Relaxed structures from a DFT study of CH2C(CH)O adsorbed on Al/Cu-terminated η2-CuAl(001) (axes b < c < a)

They can include metastable forms and reference structures, such as a clean host or a free molecule. Learned potentials proposed many of the starting structures, and made any amorphous part.

A slab (Al60C3Cu55H3O), relaxed in rev-vdW-DF2 with the first 80 atoms held:
122
Lattice="11.861 0 0 -5.7262 10.3872 0 0 0 27.5" pbc="T T F"
Al 3.222 1.439 6
Cu 5.719 1.651 6.026
Al -0.295 3.516 6
Cu 2.202 3.728 6.026
Al 8.048 5.594 6
Cu -1.315 5.806 6.026
Al 4.531 7.671 6
Cu 7.028 7.883 6.026
Al 1.013 9.749 6
Cu 3.511 9.961 6.026
Al 8.217 1.863 6.053
Al 4.699 3.94 6.053
Al 1.182 6.018 6.053
Al -2.335 8.095 6.053
Al 6.008 10.173 6.053
Cu 1.074 1.818 7.314
Cu 9.417 3.895 7.314
Cu 5.9 5.973 7.314
Cu 2.382 8.05 7.314
Cu -1.135 10.128 7.314
Cu 10.333 1.429 7.399
Cu 6.815 3.507 7.399
Cu 3.298 5.584 7.399
Cu -0.219 7.662 7.399
Cu -3.737 9.739 7.399
Al 5.745 1.694 8.638
Al 2.228 3.772 8.638
Al -1.29 5.849 8.638
Al 7.054 7.926 8.638
Al 3.536 10.004 8.638
Al 2.954 0.985 8.86
Al -0.563 3.063 8.86
Al 7.78 5.14 8.86
Al 4.263 7.217 8.86
Al 0.745 9.295 8.86
Al 0.163 0.276 9.083
Al 8.507 2.353 9.083
Al 4.989 4.431 9.083
Al 1.472 6.508 9.083
Al -2.046 8.586 9.083
Cu 7.436 0.541 10.321
Cu 3.919 2.618 10.321
Cu 0.401 4.696 10.321
Cu -3.116 6.773 10.321
Cu 5.227 8.851 10.321
Cu 4.834 0.152 10.406
Cu 1.317 2.229 10.406
Cu -2.201 4.307 10.406
Cu 6.143 6.384 10.406
Cu 2.625 8.462 10.406
Al 9.552 0.107 11.668
Cu 0.189 0.319 11.694
Al 2.686 0.531 11.72
Al 6.035 2.185 11.668
Cu 8.532 2.397 11.694
Al -0.832 2.608 11.72
Al 2.517 4.262 11.668
Cu 5.015 4.474 11.694
Al 7.512 4.686 11.72
Al -1 6.34 11.668
Cu 1.497 6.551 11.694
Al 3.995 6.763 11.72
Al -4.518 8.417 11.668
Cu -2.02 8.629 11.694
Al 0.477 8.841 11.72
Cu 7.404 0.486 12.982
Cu 3.886 2.564 12.982
Cu 0.369 4.641 12.982
Cu -3.148 6.718 12.982
Cu 5.195 8.796 12.982
Cu 4.802 0.097 13.067
Cu 1.284 2.175 13.067
Cu -2.233 4.252 13.067
Cu 6.111 6.33 13.067
Cu 2.593 8.407 13.067
Al 0.214 0.362 14.305
Al 8.557 2.44 14.305
Al 5.04 4.517 14.305
Al 1.523 6.595 14.305
Al -1.995 8.672 14.305
Al 2.27 3.851 14.524
Al -1.247 5.916 14.538
Al 7.099 7.993 14.516
Al 5.738 1.712 14.606
Al 3.592 10.024 14.562
Al 2.935 1.051 14.738
Al -0.541 3.105 14.741
Al 7.805 5.177 14.737
Al 4.319 7.238 14.735
Al 0.762 9.331 14.768
Cu 7.689 0.912 15.968
Cu -3.82 9.597 16.048
Cu 10.217 1.298 16.066
Cu 6.757 3.341 16.056
Cu 3.209 5.455 16.069
Cu -0.296 7.524 16.09
Cu 4.185 3.062 16.196
Cu 0.661 5.144 16.191
Cu -2.85 7.206 16.17
Cu 5.489 9.281 16.156
Al 0.572 0.979 17.1
Al 5.414 5.122 17.117
Al 1.932 7.312 17.108
Al -1.596 9.359 17.066
Cu 3.052 1.141 17.238
Cu -0.491 3.2 17.226
Cu 7.867 5.274 17.222
Cu 4.373 7.37 17.229
Al 1.992 3.373 17.291
Al -1.562 5.391 17.271
Al 6.831 7.538 17.289
Cu 0.868 9.516 17.281
Al 8.826 2.922 17.434
Al 5.516 1.476 17.591
Al 3.448 9.697 17.564
C 6.601 0.566 18.943
O 8.379 2.147 18.982
C 7.962 0.919 19.225
C 3.264 10.34 19.544
H 0.447 10.204 19.626
H 9.905 0.37 19.979
H 2.911 9.426 20.039

A slab (Al60C3Cu55H3O), relaxed in rev-vdW-DF2 with the first 80 atoms held:
122
Lattice="11.861 0 0 -5.7262 10.3872 0 0 0 27.5" pbc="T T F"
Al 3.222 1.439 6
Cu 5.719 1.651 6.026
Al -0.295 3.516 6
Cu 2.202 3.728 6.026
Al 8.048 5.594 6
Cu -1.315 5.806 6.026
Al 4.531 7.671 6
Cu 7.028 7.883 6.026
Al 1.013 9.749 6
Cu 3.511 9.961 6.026
Al 8.217 1.863 6.053
Al 4.699 3.94 6.053
Al 1.182 6.018 6.053
Al -2.335 8.095 6.053
Al 6.008 10.173 6.053
Cu 1.074 1.818 7.314
Cu 9.417 3.895 7.314
Cu 5.9 5.973 7.314
Cu 2.382 8.05 7.314
Cu -1.135 10.128 7.314
Cu 10.333 1.429 7.399
Cu 6.815 3.507 7.399
Cu 3.298 5.584 7.399
Cu -0.219 7.662 7.399
Cu -3.737 9.739 7.399
Al 5.745 1.694 8.638
Al 2.228 3.772 8.638
Al -1.29 5.849 8.638
Al 7.054 7.926 8.638
Al 3.536 10.004 8.638
Al 2.954 0.985 8.86
Al -0.563 3.063 8.86
Al 7.78 5.14 8.86
Al 4.263 7.217 8.86
Al 0.745 9.295 8.86
Al 0.163 0.276 9.083
Al 8.507 2.353 9.083
Al 4.989 4.431 9.083
Al 1.472 6.508 9.083
Al -2.046 8.586 9.083
Cu 7.436 0.541 10.321
Cu 3.919 2.618 10.321
Cu 0.401 4.696 10.321
Cu -3.116 6.773 10.321
Cu 5.227 8.851 10.321
Cu 4.834 0.152 10.406
Cu 1.317 2.229 10.406
Cu -2.201 4.307 10.406
Cu 6.143 6.384 10.406
Cu 2.625 8.462 10.406
Al 9.552 0.107 11.668
Cu 0.189 0.319 11.694
Al 2.686 0.531 11.72
Al 6.035 2.185 11.668
Cu 8.532 2.397 11.694
Al -0.832 2.608 11.72
Al 2.517 4.262 11.668
Cu 5.015 4.474 11.694
Al 7.512 4.686 11.72
Al -1 6.34 11.668
Cu 1.497 6.551 11.694
Al 3.995 6.763 11.72
Al -4.518 8.417 11.668
Cu -2.02 8.629 11.694
Al 0.477 8.841 11.72
Cu 7.404 0.486 12.982
Cu 3.886 2.564 12.982
Cu 0.369 4.641 12.982
Cu -3.148 6.718 12.982
Cu 5.195 8.796 12.982
Cu 4.802 0.097 13.067
Cu 1.284 2.175 13.067
Cu -2.233 4.252 13.067
Cu 6.111 6.33 13.067
Cu 2.593 8.407 13.067
Al 0.214 0.362 14.305
Al 8.557 2.44 14.305
Al 5.04 4.517 14.305
Al 1.523 6.595 14.305
Al -1.995 8.672 14.305
Al 5.786 1.772 14.516
Al 2.27 3.84 14.535
Al -1.251 5.918 14.521
Al 7.11 7.958 14.556
Al 3.534 10.029 14.595
Al 2.977 1.031 14.739
Al -0.536 3.099 14.741
Al 7.831 5.16 14.733
Al 0.728 9.36 14.742
Al 4.29 7.252 14.782
Cu 5.477 9.22 15.974
Cu 10.287 1.255 16.075
Cu 6.727 3.368 16.062
Cu 3.219 5.449 16.086
Cu -0.308 7.521 16.056
Cu -3.861 9.623 16.064
Cu 7.701 0.981 16.186
Cu 4.174 3.057 16.181
Cu 0.661 5.133 16.165
Cu -2.873 7.216 16.182
Al 8.934 3.048 17.103
Al 5.426 5.174 17.125
Al 1.914 7.266 17.09
Al -1.641 9.292 17.11
Cu 3.021 1.122 17.23
Cu -0.481 3.208 17.227
Cu 7.879 5.281 17.228
Cu 0.854 9.447 17.244
Al 5.509 1.289 17.286
Al 1.955 3.32 17.265
Al -1.522 5.464 17.29
Cu 4.379 7.389 17.325
Al 0.491 0.866 17.471
Al 6.879 7.544 17.498
Al 3.336 9.761 17.541
C 4.505 8.838 18.822
O 6.87 8.419 19.091
C 5.864 9.27 19.187
C 0.057 0.228 19.482
H 3.994 8.362 19.676
H 11.104 0.881 19.809
H 1.025 0.387 19.972
